Relaxed structures from a DFT study of these cases:
- a Si vacancy with added 3 H near the interface of Si3N4 on Si(001)
- a Si vacancy near the interface of Si3N4 on Si(001)

They can include metastable forms and reference structures, such as a clean host or a free molecule. Learned potentials proposed many of the starting structures, and made any amorphous part.

A periodic cell (H21N72Si162, charge +1), relaxed in r2SCAN:
255
Lattice="11.5491 0 0 0 11.5491 0 0.5542 0.4135 28.1478" pbc="T T T"
N 6.859 3.527 0.03
Si 6.562 8.949 0.041
N 11.402 5.026 0.099
N 6.559 10.637 0.129
H 0.095 5.996 0.264
N 4.034 3.93 0.469
N 4.154 0.219 0.578
Si 9.714 0.458 0.796
Si 9.92 4.554 0.976
Si 9.717 8.469 0.969
Si 2.477 3.454 1.145
Si 5.637 3.792 1.212
Si 2.546 11.515 1.239
Si 2.805 7.718 1.322
Si 5.643 11.409 1.414
Si 5.202 7.829 1.537
Si 9.962 2.366 2.216
Si 2.116 5.656 2.34
Si 9.762 6.387 2.371
Si 5.875 5.802 2.499
Si 9.624 10.203 2.483
Si 5.987 1.911 2.575
Si 2.152 9.627 2.574
Si 2.26 1.799 2.706
Si 5.705 9.669 2.927
Si 8.03 2.154 3.719
Si 0.172 6.044 3.693
Si 0.192 2.138 3.786
Si 7.862 6.04 3.756
Si 0.085 9.872 3.765
Si 3.957 5.762 3.88
Si 7.813 9.84 3.945
Si 4.14 1.922 4.053
Si 3.828 9.724 4.217
Si 0.169 4.1 5.104
Si 7.916 4.072 5.105
Si 0.15 7.909 5.137
Si 0.151 0.213 5.189
Si 7.88 0.261 5.217
Si 7.834 7.872 5.223
Si 4.034 3.918 5.296
Si 3.937 7.686 5.31
Si 3.991 0.112 5.489
Si 6.009 4.022 6.549
Si 9.81 4.05 6.506
Si 9.78 7.835 6.536
Si 9.792 0.166 6.592
Si 2.048 4.023 6.554
Si 2.005 7.832 6.6
Si 5.92 7.823 6.587
Si 1.997 0.19 6.682
Si 6.001 0.172 6.676
Si 9.793 2.142 7.905
Si 2.035 5.922 7.95
Si 9.789 5.93 7.934
Si 9.786 9.743 7.924
Si 2.016 2.144 7.972
Si 5.96 2.136 7.965
Si 5.952 5.918 7.951
Si 5.959 9.737 7.959
Si 2.049 9.75 7.959
Si 3.99 2.145 9.272
Si 7.886 2.135 9.308
Si 11.663 2.143 9.339
Si 7.86 5.933 9.317
Si 11.688 5.93 9.324
Si 3.993 5.956 9.27
Si 4.004 9.745 9.281
Si 7.872 9.699 9.321
Si 11.685 9.709 9.321
Si 3.979 0.164 10.545
Si 7.915 0.155 10.568
Si 3.956 4.063 10.65
Si 11.671 11.689 10.569
Si 7.865 4.032 10.73
Si 11.685 4.063 10.724
Si 4.002 7.833 10.697
Si 7.863 7.798 10.748
Si 11.718 7.804 10.745
Si 2.048 11.696 11.878
Si 5.925 11.675 11.851
Si 9.79 11.652 11.97
Si 2.078 4.108 12.073
Si 5.837 4.128 12.051
Si 9.781 4.065 12.105
Si 2.113 7.82 12.126
Si 5.905 7.807 12.101
Si 9.792 7.772 12.11
Si 6.184 2.08 13.032
Si 2.074 2.067 13.185
Si 9.847 2.046 13.262
Si 5.987 9.838 13.291
Si 2.073 9.853 13.322
Si 9.805 9.744 13.36
Si 2.144 5.934 13.624
Si 5.861 5.925 13.611
Si 9.802 5.915 13.601
H 3.344 2.014 13.957
Si 7.881 1.997 14.564
Si 11.768 2.025 14.6
Si 4.05 10.047 14.563
Si 7.876 9.721 14.685
Si 11.72 9.78 14.718
Si 7.815 5.838 14.928
Si 11.763 5.93 14.996
Si 4.012 5.994 15.183
H 4.428 1.423 15.373
H 3.913 3.185 15.465
Si 7.869 11.69 15.944
Si 4.143 8.275 15.993
Si 11.669 11.73 16.02
Si 7.859 3.742 16.088
Si 11.734 3.799 16.099
Si 7.788 7.853 16.16
Si 4.101 11.777 16.186
Si 11.854 7.986 16.254
Si 3.985 3.964 16.733
H 9.614 9.789 17.125
Si 9.71 0.684 17.285
Si 9.807 3.158 17.283
Si 9.758 8.304 17.319
Si 2.016 0.278 17.405
Si 2.373 8.702 17.409
Si 5.942 8.526 17.495
Si 6.078 11.664 17.454
Si 6.168 3.22 17.669
Si 1.814 3.352 17.759
N 6.161 10.104 18.243
N 2.13 10.278 18.256
N 6.303 1.548 18.473
N 1.643 1.67 18.485
N 2.783 7.449 18.553
N 5.669 7.349 18.738
H 6.372 6.614 18.777
N 9.813 4.004 18.869
H 11.596 7.203 18.911
H 6.908 10.052 18.948
N 6.662 4.342 18.955
N 1.331 4.56 18.956
N 4.023 5.107 19.446
Si 4.188 6.841 19.42
N 11.15 9.899 19.436
Si 9.944 11.162 19.408
Si 1.367 7.351 19.552
Si 9.84 8.721 19.626
Si 8.238 4.073 19.68
Si 11.334 4.263 19.77
Si 1.262 10.17 19.795
Si 0.798 1.384 20.058
N 8.768 10.086 20.13
N 10.685 0.885 20.218
Si 6.435 1.692 20.236
Si 5.38 4.309 20.203
Si 2.472 4.911 20.283
H 10.061 1.662 20.409
N 7.843 2.625 20.62
N 1.657 8.755 20.55
N 5.12 2.712 20.708
N 0.517 2.94 20.662
N 1.756 6.355 20.832
N 1.606 11.553 20.811
H 4.019 10.272 20.873
N 9.309 7.767 20.989
H 6.138 8.663 21.049
N 8.406 5.055 21.091
N 4.172 7.186 21.191
N 10.962 5.077 21.278
N 6.006 0.567 21.515
Si 2.597 7.748 21.54
H 6.529 5.805 21.612
Si 8.362 9.221 21.609
N 5.792 5.114 21.675
Si 9.607 6.158 21.691
N 6.636 9.226 21.738
N 3.101 4.386 21.822
N 4.001 10.402 21.887
Si 8.315 3.595 22.001
Si 11.261 3.494 22.053
Si 4.897 1.801 22.166
Si 4.296 5.716 22.225
Si 2.667 11.481 22.239
Si 5.714 10.575 22.299
N 3.183 1.583 22.367
N 9.797 2.779 22.385
H 11.603 8.783 22.51
Si 2.517 3.113 22.844
H 11.033 11.572 22.804
N 11.316 7.975 23.052
N 2.421 8.088 23.125
N 0.832 3.043 23.221
N 8.977 9.542 23.237
N 9.297 6.421 23.424
N 8.002 3.81 23.71
N 5.45 2.037 23.823
Si 9.828 8.086 23.838
N 2.108 10.844 23.812
N 10.901 11.526 23.814
N 8.23 0.945 23.861
Si 9.114 2.414 23.907
N 4.226 5.953 23.927
Si 1.114 7.433 23.938
N 6.062 10.824 24.008
N 1.365 5.791 24.092
H 4.443 7.923 24.249
Si 9.237 11.083 24.184
Si 2.678 9.253 24.329
Si 6.596 0.883 24.449
N 3.091 3.533 24.382
H 0.602 5.278 24.525
Si 8.397 5.328 24.484
N 4.311 8.824 24.699
Si 11.992 2.745 24.844
Si 2.831 5.207 24.753
Si 0.807 11.542 24.778
N 7.048 6.302 24.892
Si 5.502 5.641 25.027
N 10.285 2.511 25.077
Si 4.474 2.797 25.076
N 1.414 8.435 25.334
Si 5.567 9.77 25.292
N 1.3 1.487 25.536
N 10.105 8.396 25.561
N 5.245 4.139 25.799
N 11.952 4.088 25.903
N 8.817 10.838 25.86
N 9.118 4.885 26.016
N 11.893 10.714 26.15
N 6.581 1.008 26.194
N 3.93 1.732 26.32
Si 10.312 3.725 26.253
N 6.99 8.84 26.287
Si 11.67 9.036 26.267
Si 8.826 9.225 26.358
N 2.817 5.34 26.493
Si 6.774 7.076 26.451
N 4.755 10.578 26.527
N 5.198 6.519 26.579
Si 2.31 1.717 26.942
Si 5.04 0.633 27.003
H 4.04 10.036 26.994
Si 8.005 11.938 27.034
Si 4.444 5.063 27.076
Si 1.419 4.576 27.162
H 10.271 3.257 27.637
Si 8.582 5.081 27.683
N 7.794 6.582 27.699
Si 12.001 11.075 27.827
N 9.035 1.332 27.904
N 2.055 3.18 27.941
H 2.974 8.315 28.04
N 11.607 9.248 28.034
N 2.038 11.883 27.997
H 7.753 2.973 28.119
H 8.393 7.31 28.077
N 8.845 9.001 28.068

A periodic cell (H21N72Si162, charge +1), relaxed in r2SCAN:
255
Lattice="11.5491 0 0 0 11.5491 0 0.5542 0.4135 28.1478" pbc="T T T"
N 6.87 3.528 0.028
Si 6.568 8.95 0.041
N 11.41 5.027 0.1
N 6.566 10.639 0.125
H 0.105 5.997 0.263
N 4.046 3.93 0.468
N 4.166 0.225 0.577
Si 9.722 0.458 0.795
Si 9.927 4.558 0.976
Si 9.723 8.469 0.969
Si 2.489 3.454 1.144
Si 5.65 3.794 1.211
Si 2.558 11.516 1.236
Si 2.825 7.719 1.32
Si 5.655 11.412 1.412
Si 5.22 7.831 1.543
Si 9.976 2.369 2.213
Si 2.136 5.657 2.334
Si 9.777 6.391 2.372
Si 5.895 5.805 2.503
Si 9.639 10.206 2.482
Si 6.003 1.914 2.576
Si 2.175 9.631 2.569
Si 2.277 1.8 2.704
Si 5.727 9.672 2.93
Si 8.049 2.156 3.72
Si 0.196 6.048 3.685
Si 0.21 2.143 3.781
Si 7.885 6.044 3.764
Si 0.11 9.879 3.755
Si 3.976 5.764 3.879
Si 7.837 9.842 3.951
Si 4.157 1.923 4.052
Si 3.848 9.727 4.216
Si 0.196 4.106 5.097
Si 7.942 4.074 5.109
Si 0.185 7.918 5.12
Si 0.177 0.218 5.183
Si 7.906 0.265 5.221
Si 7.869 7.877 5.237
Si 4.06 3.921 5.294
Si 3.961 7.69 5.31
Si 4.016 0.114 5.489
Si 9.846 4.053 6.503
Si 9.839 7.843 6.531
Si 9.825 0.17 6.591
Si 2.074 4.026 6.551
Si 6.035 4.027 6.55
Si 2.029 7.838 6.598
Si 5.944 7.829 6.586
Si 2.021 0.193 6.679
Si 6.026 0.177 6.676
Si 9.83 2.146 7.902
Si 2.067 5.926 7.947
Si 5.984 5.927 7.948
Si 9.837 5.939 7.925
Si 9.827 9.749 7.926
Si 2.053 2.148 7.97
Si 5.998 2.142 7.966
Si 5.989 9.744 7.958
Si 2.077 9.756 7.959
Si 7.933 2.147 9.302
Si 11.707 2.142 9.34
Si 4.024 2.151 9.271
Si 0.186 5.923 9.337
Si 4.021 5.962 9.268
Si 7.914 5.956 9.289
Si 7.914 9.707 9.305
Si 11.729 9.712 9.338
Si 4.03 9.751 9.28
Si 4.051 0.17 10.544
Si 7.94 11.7 10.541
Si 11.701 0.159 10.6
Si 4.034 4.07 10.646
Si 11.725 4.038 10.75
Si 7.917 4.08 10.682
Si 4.025 7.84 10.696
Si 7.88 7.811 10.735
Si 11.735 7.802 10.754
Si 6.007 11.713 11.833
Si 2.137 11.671 11.901
Si 5.955 4.127 11.997
Si 9.807 11.656 11.969
Si 2.176 4.127 12.1
Si 9.809 4.069 12.103
Si 2.13 7.818 12.123
Si 5.923 7.82 12.101
Si 9.8 7.774 12.108
Si 1.848 2.074 13.089
Si 5.953 2.102 13.112
Si 9.754 2.049 13.262
Si 2.071 9.832 13.349
Si 5.985 9.869 13.266
Si 9.793 9.746 13.358
Si 5.875 5.914 13.577
Si 9.8 5.917 13.601
Si 2.155 5.95 13.648
H 4.657 2.093 13.848
Si 7.793 2.01 14.537
Si 11.693 2.016 14.629
Si 4.056 10.049 14.564
Si 7.857 9.732 14.68
Si 11.699 9.772 14.722
Si 7.806 5.844 14.926
Si 11.755 5.93 14.996
Si 4.034 5.995 15.178
H 4.093 1.457 15.41
H 3.854 3.208 15.436
Si 7.83 11.711 15.927
Si 4.128 8.274 15.992
Si 11.626 11.71 16.039
Si 7.84 3.74 16.077
Si 11.713 3.804 16.109
Si 7.769 7.864 16.154
Si 4.004 11.77 16.197
Si 11.837 7.98 16.26
Si 3.957 3.966 16.721
H 9.606 9.79 17.126
Si 9.662 0.681 17.291
Si 9.78 3.156 17.283
Si 9.735 8.303 17.318
Si 2.352 8.693 17.415
Si 6.036 11.687 17.428
Si 1.975 11.797 17.428
Si 5.918 8.534 17.491
Si 6.153 3.228 17.659
Si 1.797 3.334 17.763
N 6.105 10.125 18.221
N 2.087 10.254 18.277
N 6.276 1.556 18.463
N 1.616 1.655 18.494
N 2.764 7.443 18.558
N 5.651 7.363 18.741
H 6.366 6.642 18.797
N 9.797 4.001 18.869
H 11.579 7.192 18.912
H 6.839 10.085 18.94
N 6.645 4.342 18.953
N 1.316 4.548 18.956
N 4.01 5.103 19.442
Si 4.173 6.839 19.419
Si 9.913 11.159 19.416
N 11.117 9.896 19.451
Si 1.348 7.341 19.558
Si 9.81 8.718 19.626
Si 8.221 4.072 19.678
Si 11.318 4.255 19.77
Si 1.228 10.156 19.814
Si 0.773 1.375 20.066
N 8.733 10.081 20.13
N 10.658 0.881 20.224
Si 6.418 1.69 20.229
Si 5.366 4.306 20.201
Si 2.461 4.902 20.281
H 10.037 1.66 20.419
N 7.828 2.622 20.616
N 1.627 8.741 20.564
N 5.105 2.708 20.705
N 0.501 2.934 20.665
N 1.743 6.343 20.834
N 1.579 11.543 20.823
H 4.006 10.27 20.872
N 9.289 7.763 20.991
N 8.392 5.051 21.091
H 6.119 8.653 21.06
N 4.157 7.18 21.189
N 10.948 5.074 21.277
N 5.993 0.562 21.508
Si 2.581 7.737 21.543
H 6.52 5.799 21.61
Si 8.343 9.216 21.612
N 5.78 5.111 21.671
Si 9.593 6.154 21.69
N 6.618 9.217 21.747
N 3.092 4.38 21.82
N 3.988 10.4 21.885
Si 8.303 3.59 22
Si 11.25 3.493 22.056
Si 4.886 1.796 22.163
Si 4.286 5.712 22.224
Si 2.654 11.477 22.241
Si 5.7 10.573 22.299
N 3.172 1.579 22.367
N 9.787 2.776 22.383
H 11.6 8.775 22.504
Si 2.508 3.11 22.844
H 11.033 11.566 22.804
N 11.312 7.972 23.053
N 2.417 8.081 23.128
N 0.824 3.044 23.223
N 8.969 9.54 23.236
N 9.291 6.419 23.422
N 7.995 3.809 23.711
N 5.446 2.034 23.818
Si 9.823 8.084 23.836
N 2.103 10.839 23.815
N 10.898 11.523 23.814
N 8.226 0.943 23.857
Si 9.108 2.413 23.907
N 4.221 5.951 23.926
Si 1.108 7.43 23.942
N 6.055 10.824 24.006
N 1.36 5.787 24.097
Si 9.234 11.081 24.18
H 4.441 7.922 24.251
Si 2.675 9.248 24.33
Si 6.593 0.882 24.446
N 3.087 3.53 24.381
H 0.598 5.274 24.53
Si 8.393 5.327 24.482
N 4.309 8.823 24.7
Si 11.988 2.742 24.846
Si 2.828 5.204 24.754
Si 0.803 11.539 24.779
N 7.046 6.303 24.89
Si 5.499 5.641 25.024
N 10.281 2.51 25.076
Si 4.472 2.797 25.073
N 1.412 8.431 25.337
Si 5.565 9.77 25.292
N 1.299 1.484 25.537
N 10.104 8.395 25.559
N 5.245 4.139 25.795
N 11.951 4.082 25.908
N 8.817 10.837 25.857
N 9.12 4.888 26.013
N 6.585 1.01 26.19
N 11.892 10.713 26.151
N 3.932 1.73 26.317
Si 10.309 3.724 26.252
N 6.991 8.84 26.287
Si 11.67 9.034 26.268
Si 6.774 7.076 26.449
Si 8.827 9.225 26.356
N 2.819 5.337 26.494
N 4.758 10.579 26.529
N 5.198 6.519 26.577
Si 2.313 1.715 26.941
Si 5.045 0.635 27.002
H 4.043 10.039 26.998
Si 8.01 11.939 27.031
Si 4.448 5.062 27.075
Si 1.422 4.573 27.164
H 10.259 3.26 27.636
Si 8.589 5.085 27.681
N 7.795 6.583 27.696
Si 12.007 11.074 27.828
N 9.043 1.329 27.902
N 2.063 3.178 27.943
H 2.997 8.318 28.038
N 11.614 9.245 28.035
N 2.046 11.88 27.997
H 7.765 2.974 28.117
H 8.392 7.312 28.076
N 8.851 9.001 28.067

A periodic cell (H21N72Si162, net moment 1 μB), relaxed in r2SCAN:
255
Lattice="11.5491 0 0 0 11.5491 0 0.5542 0.4135 28.1478" pbc="T T T"
N 6.861 3.531 0.028
N 11.405 5.03 0.086
Si 6.571 8.951 0.055
N 6.57 10.639 0.13
H 0.116 5.991 0.272
N 4.041 3.936 0.462
N 4.166 0.225 0.575
Si 9.722 0.462 0.795
Si 9.931 4.561 0.985
Si 9.727 8.466 0.977
Si 2.484 3.465 1.145
Si 5.642 3.802 1.215
Si 2.558 11.524 1.243
Si 2.818 7.737 1.319
Si 5.655 11.42 1.417
Si 5.211 7.841 1.547
Si 9.973 2.376 2.216
Si 2.13 5.675 2.332
Si 9.775 6.397 2.374
Si 5.886 5.815 2.502
Si 9.635 10.214 2.475
Si 5.995 1.927 2.577
Si 2.169 9.645 2.574
Si 2.273 1.814 2.704
Si 5.718 9.686 2.93
Si 8.038 2.182 3.717
Si 0.194 6.071 3.688
Si 0.208 2.168 3.781
Si 7.873 6.065 3.76
Si 0.105 9.903 3.756
Si 3.967 5.786 3.879
Si 7.828 9.867 3.944
Si 4.149 1.947 4.054
Si 3.842 9.75 4.219
Si 0.188 4.131 5.099
Si 7.931 4.1 5.107
Si 0.177 7.944 5.12
Si 0.17 0.246 5.179
Si 7.892 0.292 5.211
Si 7.852 7.902 5.224
Si 4.047 3.946 5.296
Si 3.949 7.714 5.31
Si 4.005 0.14 5.489
Si 9.832 4.092 6.501
Si 9.816 7.878 6.515
Si 9.812 0.213 6.573
Si 2.063 4.057 6.556
Si 6.022 4.058 6.551
Si 2.02 7.867 6.601
Si 5.931 7.859 6.585
Si 2.011 0.225 6.678
Si 6.015 0.209 6.673
Si 9.814 2.185 7.892
Si 5.967 5.959 7.95
Si 9.818 5.988 7.914
Si 9.812 9.793 7.89
Si 2.035 2.178 7.974
Si 5.978 2.172 7.966
Si 2.051 5.959 7.952
Si 2.062 9.79 7.959
Si 5.973 9.777 7.956
Si 4.007 2.184 9.276
Si 7.916 2.187 9.293
Si 11.68 2.188 9.333
Si 4.006 5.99 9.277
Si 7.897 5.995 9.287
Si 11.705 5.975 9.326
Si 4.016 9.8 9.284
Si 7.912 9.758 9.282
Si 11.693 9.773 9.31
Si 7.923 0.193 10.536
Si 4.014 0.212 10.568
Si 11.692 0.197 10.582
Si 3.996 4.098 10.663
Si 7.892 4.116 10.68
Si 11.708 4.103 10.725
Si 4.012 7.884 10.688
Si 7.884 7.871 10.711
Si 11.716 7.871 10.727
Si 5.99 0.223 11.834
Si 2.073 0.223 11.901
Si 5.93 4.163 11.995
Si 9.792 11.693 11.951
Si 9.791 4.093 12.082
Si 2.103 4.151 12.073
Si 9.793 7.799 12.101
Si 2.104 7.896 12.099
Si 5.933 7.892 12.067
Si 6.01 2.147 13.147
Si 1.988 2.135 13.243
Si 9.77 2.079 13.264
Si 9.791 9.777 13.339
Si 2.079 9.921 13.331
Si 5.973 9.931 13.268
Si 5.868 5.997 13.51
Si 9.795 5.923 13.599
Si 2.147 6.015 13.565
H 4.841 2.111 14.043
H 3.078 2.114 14.239
Si 7.842 2.021 14.536
Si 11.664 2.033 14.589
Si 4.049 10.232 14.58
Si 7.86 9.754 14.666
Si 11.702 9.794 14.702
Si 7.779 5.845 14.901
Si 11.777 5.925 14.975
Si 4.029 6.088 15.035
H 4.193 1.761 15.799
Si 4.113 8.36 15.911
Si 7.842 11.717 15.936
Si 11.629 11.729 16.016
Si 7.796 3.737 16.093
Si 11.741 3.785 16.115
Si 7.764 7.864 16.122
Si 11.827 7.979 16.226
Si 4.034 0.366 16.297
H 9.598 9.789 17.154
Si 9.679 0.682 17.302
Si 9.774 3.161 17.285
Si 9.727 8.297 17.3
Si 5.902 8.518 17.435
Si 2.343 8.673 17.371
Si 1.951 11.776 17.439
Si 3.97 4.202 17.506
Si 6.069 11.651 17.468
Si 6.154 3.152 17.743
Si 1.779 3.239 17.827
N 6.124 10.075 18.23
N 2.081 10.221 18.268
N 6.383 1.483 18.533
N 1.521 1.578 18.544
N 2.753 7.399 18.519
N 5.629 7.313 18.672
H 6.364 6.614 18.751
N 9.789 3.977 18.9
H 11.567 7.16 18.89
H 6.892 10.012 18.912
N 6.687 4.309 19
N 1.274 4.505 18.979
N 4.002 5.006 19.326
Si 4.162 6.819 19.361
Si 9.899 11.14 19.429
Si 1.34 7.31 19.522
N 11.108 9.876 19.465
Si 9.804 8.69 19.615
Si 8.242 4.044 19.728
Si 11.291 4.218 19.796
Si 1.224 10.127 19.799
Si 0.719 1.32 20.11
N 8.718 10.044 20.126
Si 5.4 4.234 20.206
N 10.612 0.82 20.331
Si 6.463 1.635 20.272
Si 2.405 4.857 20.283
H 9.992 1.597 20.534
N 1.63 8.703 20.535
N 7.84 2.603 20.683
N 5.123 2.653 20.719
N 0.476 2.894 20.692
N 1.732 6.314 20.811
N 1.566 11.496 20.844
H 4.026 10.257 20.868
N 9.297 7.74 21
H 6.143 8.659 21.03
N 8.395 5.035 21.138
N 4.136 7.104 21.133
N 10.95 5.051 21.302
N 6.012 0.522 21.545
Si 2.571 7.704 21.518
N 5.764 5.089 21.643
H 6.514 5.767 21.569
Si 8.352 9.191 21.616
Si 9.602 6.14 21.713
N 3.1 4.348 21.79
N 6.624 9.175 21.765
N 3.995 10.369 21.884
Si 8.308 3.579 22.049
Si 11.25 3.477 22.082
Si 4.894 1.752 22.177
Si 4.28 5.68 22.21
Si 2.654 11.441 22.238
Si 5.707 10.533 22.318
N 3.177 1.545 22.369
N 9.792 2.774 22.435
H 11.599 8.759 22.495
Si 2.515 3.076 22.838
H 11.034 11.562 22.807
N 11.318 7.959 23.051
N 2.432 8.058 23.108
N 0.836 3.025 23.236
N 8.977 9.524 23.242
N 9.307 6.405 23.446
N 5.452 2.01 23.826
N 7.989 3.794 23.755
Si 9.833 8.073 23.846
N 2.114 10.814 23.817
N 10.907 11.511 23.819
N 8.232 0.927 23.871
Si 9.108 2.398 23.948
N 4.232 5.933 23.907
Si 1.118 7.412 23.929
N 6.063 10.796 24.02
N 1.373 5.768 24.074
Si 9.244 11.066 24.188
H 4.453 7.902 24.252
Si 2.683 9.224 24.323
N 3.108 3.517 24.362
Si 6.598 0.857 24.453
H 0.612 5.254 24.51
Si 8.405 5.318 24.507
Si 2.837 5.186 24.743
N 4.316 8.804 24.699
Si 0.817 11.524 24.78
Si 11.99 2.725 24.857
N 7.054 6.295 24.896
Si 5.507 5.633 25.021
N 10.286 2.49 25.11
Si 4.483 2.783 25.074
N 1.418 8.41 25.326
Si 5.568 9.749 25.308
N 1.312 1.472 25.536
N 10.113 8.387 25.566
N 5.248 4.133 25.791
N 11.959 4.079 25.9
N 8.826 10.826 25.865
N 9.133 4.881 26.033
N 6.586 0.994 26.193
N 11.913 10.697 26.152
N 3.937 1.723 26.317
Si 10.323 3.718 26.274
N 6.992 8.832 26.29
Si 11.681 9.021 26.271
Si 8.832 9.215 26.365
N 2.821 5.33 26.479
Si 6.774 7.071 26.454
N 4.752 10.567 26.532
N 5.196 6.515 26.566
Si 2.319 1.71 26.946
Si 5.046 0.623 27.006
H 4.043 10.029 27.014
Si 8.015 11.933 27.037
Si 4.448 5.058 27.07
Si 1.424 4.572 27.16
H 10.3 3.264 27.661
Si 8.591 5.082 27.698
N 7.795 6.579 27.699
Si 12.011 11.07 27.83
N 9.046 1.335 27.893
N 2.065 3.179 27.935
H 2.996 8.339 28.035
N 11.617 9.238 28.035
N 2.05 11.88 27.999
H 7.754 2.976 28.122
H 8.383 7.311 28.088
N 8.851 8.995 28.072
